Computed values

| Crystal | Space group | Functional | Result |
|---|---|---|---|
| AuIrZr2 | Amm2, no. 38 | DFT (r2SCAN) | ρλ along the worst axis 19.8 ×10⁻¹⁶ Ω m² |
| ZnLiCsTe2 | I-4m2, no. 119 | r²SCAN+rVV10 | m_e* in the ab plane 0.21 m0; electron effective mass along the c axis 0.32 m0 |
| Au2BaSbSe4 | I222, no. 23 | r²SCAN+rVV10 | occupation n_5p per Ba atom 6.0; mean energy of the filled barium 5p states measured from the Fermi level -13.59 eV; occupation n_5d per Au atom 9.6; mean energy of the filled gold 5d states measured from the Fermi level -3.67 eV; occupation n_5s per Sb atom 1.8; mean energy of the filled antimony 5s states measured from the Fermi level -9.67 eV |
| BiGdI6 | C2, no. 5 | r²SCAN+rVV10 shifted to the HSE06 gap | static refractive index n(0) 2.24; optical permittivity ε_opt 5.03; refractive index at a wavelength of 589 nm 2.37; birefringence Δn at long wavelengths 0.039; 589 nm birefringence 0.051; ν_d 14 |
| NbCsSBr4 | C2, no. 5 | r²SCAN+rVV10 | ratio of bulk modulus to shear modulus 1.64; v_l 2.42 km s⁻¹; v_t 1.40 km s⁻¹; mean acoustic wave velocity 1.56 km s⁻¹; θ_D 145 K; minimum lattice thermal conductivity 0.29 W/(m K) |
| NpCaK2Se4 | P2/m, no. 10 | hybrid DFT (HSE06) | calculated bandgap 1.9 eV |
| NH4YbP2O7 | P21/c | DFT (r2SCAN) | μ_0M 0.068 T |
| Pd9HfY2 | P4/mmm, no. 123 | DFT (r2SCAN) | R at λ = 450 nm 60 %; R at λ = 550 nm 56 %; R at λ = 633 nm 53 %; R at λ = 650 nm 52 % |
| Na2MnSiO4 (sodium manganese silicate) | Pc, no. 7 | r²SCAN+U | band-gap shift per unit pressure 22.4 meV/GPa; calculated dE_g/d ln V -1.76 eV; calculated slope of the minimum direct gap vs. ln(V/V_0) -1.47 eV; d(log moment)/d(log volume) 0.02; B 78.3 GPa |
| PaTlCl5 | C2/c, no. 15 | r²SCAN+rVV10 | E_above_hull 59 meV/atom; cohesive energy per atom 4.20 eV per atom; theoretical density 4.79 g/cm3; DFT+SOC formation energy -1.916 eV per atom |
| C17H13F3N2O3S | P-1, no. 2 | r²SCAN+rVV10 | first-neighbor distance r(C–H) 1.07 Å; d_NN(C–C) 1.20 Å; first-neighbor distance r(C–N) 1.33 Å; first-neighbor distance r(C–F) 1.34 Å; first-neighbor distance r(O–S) 1.45 Å |
| Sc2K3SbTe6 | C2/m, no. 12 | r²SCAN+rVV10 | volume 33 Å3/atom |